Calculations on C$_6$Al$_2$Cl$_{10}$N$_2$S$_4$ (#2) (at 1.5 GPa) with GLLB-SC (remark: doubtful) yield a CBM effective mass of 2.35 mₑ.